DFT results

## AlB2-type CrB2 in P6/mmm
HSE results
magnetic moment per atom: 0.7 μB per atom

## RuI3 (ruthenium triiodide) in P-31m, 2D sheet, 1L nanosheet
MGGAC results
magnetic moment per atom: 0.2 μB per atom

## Fe1 Mn1 S2 in P-4m2
LDA results
magnetic moment per atom: 0.3 μB per atom

## MgZr3Co2 in P4/mmm, (101) surface, 11.8 Å film
r²SCAN results
magnetic moment per atom: 0.4 μB per atom

## Co2 Mn1 Pb1 in Fm-3m
r²SCAN results
magnetic moment per atom: 1.4 μB per atom

## Co1 Ni1 Pt4(110) slab in P4/mmm, 3.8 Å thick film
GGA-PBEsol results
magnetic moment per atom: 0.7 μB per atom

## Co2 Ni4 Zr1(101) slab in I4/mmm, 7.3 Å thick film
HISS results
magnetic moment per atom: 0.9 μB per atom

## half-Heusler MnRhSb
vdW-DF2 results
magnetic moment per atom: 1.1 μB per atom
lab value: saturation moment per atom = 1.21 μB (C1_b half-Heusler)